Calculated properties

[GGA-PBEsol] (0001) La3Mg3Ni2Ag surface (space group P-62m), nonmagnetic calculation: surface energy = 0.98 J/m²
[r²SCAN] CaNi48Rh15 (space group P-6m2): density = 9.82 g/cm³, energy above competing phases = 58 meV/atom, cohesive energy = 4.76 eV/atom, states at Fermi level = 1.32 per eV per atom
[r²SCAN] MgMnSi (space group P4/nmm): bulk modulus = 71 GPa
[r²SCAN] InPaO4 (space group P2/c): electronic permittivity by r2SCAN = 5.15
[r2SCAN+rVV10] (011) Ba3SnSi3Se surface (space group Pnma): surface energy = 0.62 J/m²
[r2SCAN+U] Ti15SiO32 (space group P1): net magnetic moment = 0.00 μB per atom
[r2SCAN0] Ba7Ca8GeO16 (space group Pmn21): volume = 17.4 Å³ per atom
[r²SCAN] HfAs2O7 (space group P21): volume = 16.2 Å³ per atom
[BEEF-vdW, on RPBE's structures] (111) face-centered cubic Ni surface, slab: large: adsorption energy of C by BEEF-vdW = 2.20 eV, adsorption energy of CH3 by BEEF-vdW = 0.71 eV, adsorption energy of C less that of CH3 by BEEF-vdW = 1.49 eV
[r²SCAN] (SF6)(F2) (space group C2/c), (001) surface: surface energy = 0.01 J/m²
[r²SCAN] (0001) Ti2Cd2B3 surface (space group R-3m) (remark: on (0001), nearest to Cd): barrier to splitting gaseous H2 in r2SCAN = 1.71 eV, transition-state energy for splitting H2 in r2SCAN = 1.71 eV
[r²SCAN] Au2TlAl3 (space group R-3m): formation energy = -0.33 eV per atom
[r²SCAN] BaCaZn (space group Cmcm): density = 3.44 g/cm³, cohesive energy = 2.01 eV/atom, states at Fermi level = 0.82 per eV per atom
[r²SCAN] (001) MoGeSi surface (space group Cmcm) (remark: on (001), next to Mo and Si): energy of H2's fragments side by side in r2SCAN = -0.50 eV
[r²SCAN] YMg2B2N4Br (space group P-3m1): density = 3.42 g/cm³, cohesive energy = 5.41 eV/atom
[HSE] BaCaY2F10 (space group Cc): calculated band gap = 9.22 eV